Simulation summary

- AgCuCrO3 in Pnna: PBE+U net magnetic moment μ 0.34 Bohr magnetons per atom
- Ti4Cr3N7 in C2/m, on the lattice of Zr4Cr3N7: DFT-PBEsol net magnetic moment μ 0.50 Bohr magnetons per atom
- FePtAuNi in Pmmm, at 2 GPa: DFT-PBE net magnetic moment μ 0.00 Bohr magnetons per atom
- BiCrO3 (bismuth chromite) in Pnma: PBE+U net magnetic moment μ 0.00 Bohr magnetons per atom [experimental value: BiCrO3 (C2/c): saturation moment per atom = 0.01 μB (in a saturating field, approximate weak net moment of antiferromagnet, below 120 K)]
- VSi5C6 in P3m1: DFT-PBE net magnetic moment μ 0.07 Bohr magnetons per atom
- MoVN2 in P4/mmm, on the lattice of ZrVN2: DFT (LDA) (remark: doubtful) net magnetic moment μ 0.17 Bohr magnetons per atom
- LiCo7O8 in R-3m: AM05 net magnetic moment μ 0.19 Bohr magnetons per atom
- LuCoMnSi2 in I-4m2, on the lattice of PrCoMnSi2: LAK net magnetic moment μ 0.72 Bohr magnetons per atom
- CrTiNbN3 in P-3m1, +2.4% uniaxial strain along [0001]: DFT-PBEsol net magnetic moment μ 0.36 Bohr magnetons per atom
- MnAuAl4 in I422, +1.5% uniaxial strain along [001]: DFT (LDA) net magnetic moment μ 0.28 Bohr magnetons per atom
- FeCo3PtNi3 in P4mm: PW91 net magnetic moment μ 1.27 Bohr magnetons per atom
- FeAs (iron monoarsenide) in Pnma, on the lattice of FeP: DFT (r2SCAN) net magnetic moment μ 0.00 Bohr magnetons per atom
- MoReS4 in P-6m2, on the lattice of MoReSe4: r²SCAN+rVV10 net magnetic moment μ 0.09 Bohr magnetons per atom
- TiAu in Pm-3m, on the lattice of TiPt: WC (remark: doubtful) net magnetic moment μ 0.28 Bohr magnetons per atom
- CrNbO4 (chromium orthoniobate) in I-4m2, +3% biaxial strain in the (001) plane: DFT (LDA) net magnetic moment μ 0.49 Bohr magnetons per atom
- AgNi in P4/mmm, +2.4% uniaxial strain along [001], other dimensions held: DFT (r2SCAN) net magnetic moment μ 0.21 Bohr magnetons per atom
- Fe2CuNi5 in Pmmm, +1% biaxial strain in the (001) plane: DFT (r2SCAN) net magnetic moment μ 1.22 Bohr magnetons per atom
- CoAuCu in P3m1: DFT-PBEsol net magnetic moment μ 0.00 Bohr magnetons per atom
- CuZn3O4 in C2/m, -1.5% biaxial strain in the (001) plane: DFT-PBE net magnetic moment μ 0.12 Bohr magnetons per atom
- CaMn2Si4O12 in C2: optB88-vdW net magnetic moment μ 0.42 Bohr magnetons per atom
- Co4Ni3Cu in Pmmm: DFT-PBE net magnetic moment μ 1.10 Bohr magnetons per atom
- La2Cr7Ni in I41md: DFT-PBE net magnetic moment μ 0.00 Bohr magnetons per atom
- Mg7MnAs4 in P-42m: DFT-PBE net magnetic moment μ 0.22 Bohr magnetons per atom
- RuCoCuAl in F-43m: DFT-PBE net magnetic moment μ 0.40 Bohr magnetons per atom
- Li3VF7 in R3m: PBE+U net magnetic moment μ 0.09 Bohr magnetons per atom
- Na2Co3Au in P63/mmc: DFT-PBE net magnetic moment μ 0.81 Bohr magnetons per atom
- CaFe2O4 (monocalcium ferrite) in I41/amd: DFT-PBEsol net magnetic moment μ 0.00 Bohr magnetons per atom
- FePt2Ni in P4/mmm: DFT-PBEsol net magnetic moment μ 1.20 Bohr magnetons per atom
- YMn2Sb2 in P-3m1, at 6 GPa: DFT-PBE net magnetic moment μ 0.00 Bohr magnetons per atom
- CoPtPdNi in Pmmm: DFT-PBE net magnetic moment μ 0.85 Bohr magnetons per atom
- KLaCrO3 in C2, +2.4% biaxial strain in the (001) plane: BLYP net magnetic moment μ 0.00 Bohr magnetons per atom
- half-Heusler GdPtSb: DFT (r2SCAN) net magnetic moment μ 2.33 Bohr magnetons per atom